DFT results

monoclinic HfO2(-111) hydroxylated to 2.3 bridged and 2.3 terminal OH groups/nm², C atom (bonded to H, O and 2 C; one of 4 alike) of intact adsorbed Ti(OiPr)4, at a coverage of 0.57/nm² by HSE06 ΔSCF on r²SCAN+rVV10 geometries (remark: not checked against measurements) -> core-level C 1s binding-energy shift (relative to C bonded to H, O and 2 C in gaseous Ti(OiPr)4) -0.58 eV
hydroxyl-covered monoclinic ZrO2(-111) with a bridging OH density of 4.5 × 10¹⁴ cm⁻², C atom (bonded to 2 H, C and Zn, and to Zr of the surface) of intact adsorbed ZnEt2, at a coverage of 0.75/nm² by HSE06 ΔSCF on r²SCAN+rVV10 geometries (remark: not checked against measurements; a bond of the surface opens) -> ΔEB(C 1s) vs. C bonded to 2 H, C and Zn in the free ZnEt2 molecule -1.18 eV
amorphous SiO2 with 4.1 OH per nm², C atom (in a molecule with no bond to the surface; bonded to 3 H and Si; one of 3 alike) of intact adsorbed SiMe3F, coverage 0.69 per nm² by r²SCAN ΔSCF on r²SCAN+rVV10 geometries (remark: not checked against measurements; one small patch, and a learned potential made the glass; the surface is metastable, as it has a lower form) -> core-level C 1s binding-energy shift (relative to C bonded to 3 H and Si in gaseous SiMe3F) -0.80 eV, initial-state part of the C 1s shift (relative to C bonded to 3 H and Si in gaseous SiMe3F) 0.02 eV, final-state (screening) part of the C 1s shift (relative to C bonded to 3 H and Si in gaseous SiMe3F) -0.82 eV
hydroxylated α-Al2O3(0001) surface with 15.3 bridging OH groups per nm², C atom (in a molecule with no bond to the surface; bonded to O and Co; one of 6 alike) of intact adsorbed dicobalt hexacarbonyl tert-butylacetylene, at a coverage of 0.73/nm² by HSE06 ΔSCF on r²SCAN+rVV10 geometries (remark: not checked against measurements; less sure, as electrons probably drifted into a level that the hole pulls down) -> core-level C 1s binding-energy shift (relative to C bonded to O and Co in gaseous CCTBA, a mean over 6 such atoms) -0.90 eV